First-principles data

Formula	System	Theory	Remark	Result
amorphous In-Ga-Zn-O (In:Ga:Zn = 1:4:1)	O atom (bonded to 1 In, 2 Ga and 1 Zn; 3.74 Å from the defect) at an O vacancy holding one H (charge -1; as H on metal; the missing O was bonded to 1 In, 1 Ga and 1 Zn; nearest metals Zn at 2.2 Å, Ga at 2.2 Å, In at 2.5 Å, Ga at 2.8 Å and Zn at 3.1 Å)	DFT-r2SCAN	such values missed their lab check; a learned potential made the glass; it may ionize in a larger cell; metals trap two of the electrons, and in HSE06 such forms are almost never as stable as charge +1	C_Q(¹⁷O) 3.17 MHz; EFG tensor asymmetry 0.67
amorphous In-Zn-O with In:Zn = 2:1	O atom (bonded to 2 In and 1 Zn; 3.54 Å from the defect) at interstitial H (charge -1; as a hydroxyl; nearest metals Zn at 2.4 Å, In at 2.8 Å, In at 2.9 Å, In at 3.0 Å and In at 3.1 Å)	DFT-r2SCAN	such values missed their lab check; a learned potential made the glass; metals trap two of the electrons, and in HSE06 such forms are almost never as stable as charge +1	C_Q(¹⁷O) -3.33 MHz; EFG tensor asymmetry 0.63
amorphous In-Zn-O with In:Zn = 1:5	O atom (bonded to 1 In and 3 Zn; 3.02 Å from the defect) at an O vacancy holding one H (charge +1; as H on metal; the missing O was bonded to 2 In and 2 Zn; nearest metals Zn at 2.0 Å, Zn at 2.0 Å, In at 2.2 Å, In at 2.9 Å and Zn at 3.2 Å)	HSE06 on r²SCAN geometries	such values missed their lab check; a learned potential made the glass	C_Q(¹⁷O) 2.58 MHz
amorphous In-Ga-O with In:Ga = 1:1	O atom (bonded to 1 In and 2 Ga; 3.10 Å from the defect) at an O vacancy holding one H (charge +1; as H on metal; the missing O was bonded to 2 In and 1 Ga; nearest metals Ga at 1.7 Å, In at 2.2 Å, In at 2.3 Å, In at 3.6 Å and In at 3.7 Å)	HSE06 on r²SCAN geometries	such values missed their lab check; a learned potential made the glass	C_Q(¹⁷O) 3.93 MHz
amorphous In-Ga-Zn-O (In:Ga:Zn = 2:3:1)	O atom (bonded to 2 In and 1 Ga; 2.81 Å from the defect) at an O vacancy holding two H (charge +2; as one H on metal and a hydroxyl; the missing O was bonded to 1 In, 2 Ga and 1 Zn; nearest metals Ga at 1.8 Å, Ga at 2.3 Å, In at 2.4 Å, Zn at 2.8 Å and Ga at 3.4 Å)	DFT-r2SCAN	such values missed their lab check; a learned potential made the glass	C_Q(¹⁷O) 3.71 MHz; EFG tensor asymmetry 0.19
amorphous In-Ga-Zn-O (In:Ga:Zn = 2:1:3)	O atom (bonded to 2 In and 1 Zn; 3.47 Å from the defect) at an O vacancy holding one H (charge -1; as H on metal; the missing O was bonded to 3 In; nearest metals In at 2.1 Å, In at 2.6 Å, In at 2.6 Å, Ga at 2.6 Å and Ga at 3.1 Å)	LAK on r²SCAN geometries	such values missed their lab check; a learned potential made the glass; the structure isn't a minimum in HSE06; it may ionize in a larger cell; metals trap two of the electrons, and in HSE06 such forms are almost never as stable as charge +1	C_Q(¹⁷O) 4.79 MHz
amorphous In-Ga-Zn-O (In:Ga:Zn = 3:1:1)	O atom (bonded to 1 In and 2 Zn; 2.91 Å from the defect) at an O vacancy (charge +2; the missing O was bonded to 3 In and 1 Zn; nearest metals Zn at 2.1 Å, In at 2.3 Å, In at 2.4 Å, In at 2.6 Å and Ga at 3.8 Å)	DFT-r2SCAN	such values missed their lab check; a learned potential made the glass	C_Q(¹⁷O) 4.43 MHz; EFG tensor asymmetry 0.65
amorphous In-Zn-O with In:Zn = 5:1	O atom (bonded to 3 In; 3.18 Å from the defect) at interstitial H (charge -1; as a hydroxyl; nearest metals In at 2.6 Å, In at 2.7 Å, In at 2.7 Å, In at 3.0 Å and In at 3.1 Å)	LAK on r²SCAN geometries	such values missed their lab check; a learned potential made the glass; it may ionize in a larger cell; metals trap two of the electrons, and in HSE06 such forms are almost never as stable as charge +1; includes a lasting rearrangement of the glass	C_Q(¹⁷O) 4.55 MHz
amorphous In-Ga-Zn-O (In:Ga:Zn = 4:1:1)	O atom (bonded to 3 In and 1 Zn at 2.00 to 2.17 Å), quenched sample no. 6, free of defects	r²SCAN with semicore states	such values missed their lab check; a learned potential made the glass	C_Q(¹⁷O) 1.92 MHz
amorphous In-Ga-Zn-O (In:Ga:Zn = 1:1:4)	O atom (neighbours Zn at 1.94 Å (which has 5 O), Zn at 2.02 Å (4 O), In at 2.08 Å (5 O), Zn at 2.19 Å (4 O); 2.21 Å from the defect) at an O vacancy with one H 4.2 Å away (charge -1; as H on metal; the missing O was bonded to 1 In and 3 Zn; the metals nearest to the vacant site are Ga at 1.5 Å, In at 1.8 Å, Zn at 2.5 Å, Zn at 2.6 Å and Zn at 3.3 Å)	LAK on r²SCAN geometries	such values missed their lab check; a learned potential made the glass; metals trap two of the electrons, and in HSE06 such forms are almost never as stable as charge +1	C_Q(¹⁷O) 3.43 MHz; EFG tensor asymmetry 0.34
amorphous In-Ga-O with In:Ga = 2:1	O atom (bonded to 4 In; 2.56 Å from the defect) at an O vacancy holding one H (charge +1; as H on metal; the missing O was bonded to 4 In; nearest metals In at 2.2 Å, In at 2.2 Å, In at 2.5 Å, In at 2.6 Å and Ga at 3.6 Å)	DFT-r2SCAN	such values missed their lab check; a learned potential made the glass	C_Q(¹⁷O) 3.63 MHz; EFG tensor asymmetry 0.43
amorphous Ga-Zn-O with Ga:Zn = 1:5	O atom (bonded to 2 Ga and 1 Zn; 2.96 Å from the defect) at an O vacancy holding two H (charge +2; as one H on metal and a hydroxyl; the missing O was bonded to 2 Ga and 1 Zn; nearest metals Ga at 1.7 Å, Zn at 2.0 Å, Ga at 2.9 Å, Zn at 3.0 Å and Ga at 3.3 Å)	DFT-r2SCAN	such values missed their lab check; a learned potential made the glass	C_Q(¹⁷O) 5.00 MHz; EFG tensor asymmetry 0.74
amorphous In-Ga-Zn-O (In:Ga:Zn = 1:2:1)	O atom (bonded to 1 In, 1 Ga and 1 Zn; 2.76 Å from the defect) at an O vacancy with two H 2.2 and 4.7 Å away (charge +2; as one H on metal and a hydroxyl; the missing O was bonded to 2 In, 1 Ga and 1 Zn; the metals nearest to the vacant site are Zn at 2.0 Å, Ga at 2.1 Å, In at 2.5 Å, In at 2.9 Å and Ga at 3.2 Å)	DFT-r2SCAN	such values missed their lab check; a learned potential made the glass	C_Q(¹⁷O) 4.31 MHz; EFG tensor asymmetry 0.45
amorphous In-Ga-Zn oxide (In:Ga:Zn = 2:1:2)	O atom (bonded to 2 In and 1 Zn; 1.73 Å from the defect) at interstitial H (charge -1; as a hydroxyl; nearest metals Zn at 2.5 Å, In at 2.8 Å, In at 3.0 Å, In at 3.1 Å and Zn at 3.2 Å)	HSE06 on r²SCAN geometries	such values missed their lab check; a learned potential made the glass; metals trap two of the electrons, and in HSE06 such forms are almost never as stable as charge +1	C_Q(¹⁷O) 3.10 MHz
amorphous In-Ga-Zn-O (In:Ga:Zn = 1:1:2)	O atom (bonded to 3 In and 1 Zn; 3.07 Å from the defect) at interstitial H (charge -1; as H on metal; nearest metals Zn at 1.7 Å, Ga at 1.7 Å, Zn at 2.6 Å, Ga at 3.2 Å and In at 3.3 Å)	LAK on r²SCAN geometries	such values missed their lab check; a learned potential made the glass; usually not the lowest form at this charge; includes a lasting rearrangement of the glass	C_Q(¹⁷O) -1.93 MHz
amorphous In-Ga-Zn-O (In:Ga:Zn = 10:1:1)	O atom (bonded to 3 In and 1 Zn; 2.80 Å from the defect) at interstitial H (charge -1; as H on metal; nearest metals Ga at 1.6 Å, In at 2.9 Å, In at 3.1 Å, Zn at 3.2 Å and In at 3.3 Å)	DFT-r2SCAN	such values missed their lab check; a learned potential made the glass; the structure isn't a minimum in HSE06; usually not the lowest form at this charge	C_Q(¹⁷O) 2.78 MHz; EFG tensor asymmetry 0.48
amorphous In-Zn-O with In:Zn = 1:2	O atom (bonded to 2 In and 1 Zn; to 2 In and 2 Zn without the defect; 1.71 Å from the defect) at interstitial H (charge -1; as a hydroxyl; nearest metals Zn at 2.5 Å, Zn at 2.7 Å, In at 2.8 Å, Zn at 2.8 Å and In at 3.1 Å)	HSE06 on r²SCAN geometries	such values missed their lab check; a learned potential made the glass; it may ionize in a larger cell; metals trap two of the electrons, and in HSE06 such forms are almost never as stable as charge +1; includes a lasting rearrangement of the glass	C_Q(¹⁷O) 1.94 MHz
amorphous In-Ga oxide (In:Ga = 1:2)	O atom (bonded to 1 In and 2 Ga; 3.33 Å from the defect) at an O vacancy holding one H (charge +1; as H on metal; the missing O was bonded to 1 In and 2 Ga; nearest metals Ga at 1.9 Å, In at 2.3 Å, Ga at 2.5 Å, Ga at 2.8 Å and Ga at 3.5 Å)	HSE06 on r²SCAN geometries	such values missed their lab check; a learned potential made the glass; the sign means little, as η is near 1	C_Q(¹⁷O) 2.09 MHz
amorphous In-Ga-Zn-O (In:Ga:Zn = 4:2:3)	O atom (bonded to 1 In, 2 Ga and 1 Zn; 3.00 Å from the defect) at an O vacancy holding one H (charge -1; as H on metal; the missing O was bonded to 2 In and 1 Ga; nearest metals In at 1.8 Å, In at 1.8 Å, Ga at 2.1 Å, In at 3.1 Å and Ga at 3.2 Å)	DFT-r2SCAN	such values missed their lab check; a learned potential made the glass; it may ionize in a larger cell; metals trap two of the electrons, and in HSE06 such forms are almost never as stable as charge +1	C_Q(¹⁷O) -3.57 MHz; EFG tensor asymmetry 0.78
amorphous In-Ga-Zn-O (In:Ga:Zn = 1:3:2)	O atom (of a hydroxyl; neighbours Zn at 2.05 Å (which has 4 O), Zn at 2.15 Å (4 O), In at 2.30 Å (5 O); H at 0.970 Å; 0.97 Å from the defect) at interstitial H (charge -1; as a hydroxyl; nearest metals Zn at 2.6 Å, Zn at 2.7 Å, Ga at 2.7 Å, In at 2.8 Å and Ga at 2.9 Å)	LAK on r²SCAN geometries	such values missed their lab check; a learned potential made the glass; metals trap two of the electrons, and in HSE06 such forms are almost never as stable as charge +1	C_Q(¹⁷O) -5.45 MHz; EFG tensor asymmetry 0.39
reduced-density amorphous InGaZnO4 (ρ = 4.75 g cm⁻³)	O atom (bonded to 2 Ga and 1 Zn; 3.58 Å from the defect) at interstitial H (charge +1; as a hydroxyl; nearest metals Ga at 2.4 Å, Zn at 2.6 Å, In at 2.7 Å, Ga at 3.2 Å and Zn at 3.3 Å)	HSE06 on r²SCAN geometries	such values missed their lab check; a learned potential made the glass; includes a lasting rearrangement of the glass; the sign means little, as η is near 1	C_Q(¹⁷O) 4.66 MHz
amorphous Ga-Zn-O with Ga:Zn = 1:2	O atom (bonded to 1 Ga and 3 Zn; 3.90 Å from the defect) at interstitial H (charge +1; as a hydroxyl; nearest metals Zn at 2.3 Å, Zn at 2.4 Å, Ga at 2.6 Å, Zn at 2.7 Å and Zn at 3.1 Å)	LAK on r²SCAN geometries	such values missed their lab check; a learned potential made the glass; includes a lasting rearrangement of the glass; the sign means little, as η is near 1	C_Q(¹⁷O) -2.97 MHz
amorphous In-Ga-Zn-O (In:Ga:Zn = 1:3:6)	O atom (bonded to 3 Zn at 1.86 to 1.89 Å), quenched sample no. 7, free of defects	LAK on r²SCAN geometries	such values missed their lab check; a learned potential made the glass	C_Q(¹⁷O) 4.17 MHz
amorphous In-Ga-Zn-O (In:Ga:Zn = 2:1:1)	O atom (bonded to 1 In and 3 Ga; 3.03 Å from the defect) at an O vacancy with one H 2.1 Å away (charge -1; as H on metal; the missing O was bonded to 2 Ga and 1 Zn; the metals nearest to the vacant site are Ga at 1.6 Å, Zn at 1.9 Å, Ga at 1.9 Å, Ga at 2.7 Å and Zn at 3.4 Å)	LAK on r²SCAN geometries	such values missed their lab check; a learned potential made the glass; it may ionize in a larger cell; metals trap two of the electrons, and in HSE06 such forms are almost never as stable as charge +1	C_Q(¹⁷O) -1.62 MHz
amorphous Ga-Zn-O with Ga:Zn = 1:1	O atom (bonded to 2 Ga and 2 Zn; to 2 Ga and 1 Zn without the defect; 3.30 Å from the defect) at interstitial H (charge +1; as a hydroxyl; nearest metals Ga at 2.4 Å, Zn at 2.6 Å, Zn at 2.6 Å, Ga at 2.6 Å and Zn at 2.7 Å)	DFT-r2SCAN	such values missed their lab check; a learned potential made the glass	C_Q(¹⁷O) 3.31 MHz; EFG tensor asymmetry 0.45
amorphous In-Ga-Zn oxide (In:Ga:Zn = 3:1:2)	O atom (bonded to 1 In and 3 Zn; 3.04 Å from the defect) at an O vacancy holding one H (charge +1; as H on metal; the missing O was bonded to 1 In and 2 Zn; nearest metals Zn at 1.9 Å, Zn at 2.0 Å, In at 2.1 Å, In at 3.3 Å and Ga at 3.4 Å)	HSE06 on r²SCAN geometries	such values missed their lab check; a learned potential made the glass	C_Q(¹⁷O) 2.99 MHz
amorphous Ga-Zn oxide (Ga:Zn = 5:1)	O atom (bonded to 3 Ga; 3.75 Å from the defect) at an O vacancy holding two H (charge 0; as two H on metals; the missing O was bonded to 3 Ga; nearest metals Ga at 1.7 Å, Ga at 1.9 Å, Ga at 2.0 Å, Ga at 3.2 Å and Zn at 3.2 Å)	DFT-r2SCAN	such values missed their lab check; a learned potential made the glass; includes a lasting rearrangement of the glass	C_Q(¹⁷O) 5.00 MHz; EFG tensor asymmetry 0.17
amorphous Ga-Zn-O with Ga:Zn = 2:1	O atom (bonded to 3 Ga; 3.10 Å from the defect) at an O vacancy with one H 2.6 Å away (charge -1; as H on metal; the missing O was bonded to 3 Ga; the metals nearest to the vacant site are Ga at 1.4 Å, Ga at 1.6 Å, Ga at 2.2 Å, Ga at 3.4 Å and Zn at 3.4 Å)	HSE06 on r²SCAN geometries	such values missed their lab check; a learned potential made the glass; metals trap two of the electrons	C_Q(¹⁷O) 6.22 MHz
amorphous In-Zn-O with In:Zn = 1:1	O atom (bonded to 2 In and 2 Zn; 2.82 Å from the defect) at an O vacancy (charge 0; the missing O was bonded to 1 In and 3 Zn; nearest metals In at 1.5 Å, Zn at 1.9 Å, Zn at 2.2 Å, Zn at 2.9 Å and Zn at 3.3 Å)	LAK on r²SCAN geometries	such values missed their lab check; a learned potential made the glass	C_Q(¹⁷O) -1.23 MHz
amorphous In-Zn-O with In:Zn = 1:3	O atom (bonded to 2 In and 2 Zn; 3.45 Å from the defect) at interstitial H (charge -1; as a hydroxyl; nearest metals Zn at 2.4 Å, Zn at 2.9 Å, In at 2.9 Å, Zn at 2.9 Å and In at 3.0 Å)	HSE06 on r²SCAN geometries	such values missed their lab check; a learned potential made the glass; it may ionize in a larger cell; metals trap two of the electrons, and in HSE06 such forms are almost never as stable as charge +1; includes a lasting rearrangement of the glass	C_Q(¹⁷O) -2.71 MHz
amorphous In-Ga-O with In:Ga = 1:5	O atom (bonded to 3 Ga; 2.87 Å from the defect) at an O vacancy (charge 0; the missing O was bonded to 3 Ga; nearest metals Ga at 1.5 Å, Ga at 1.5 Å, Ga at 3.4 Å, Ga at 3.7 Å and Ga at 3.7 Å)	DFT-r2SCAN	such values missed their lab check; a learned potential made the glass; includes a lasting rearrangement of the glass	C_Q(¹⁷O) 4.85 MHz; EFG tensor asymmetry 0.30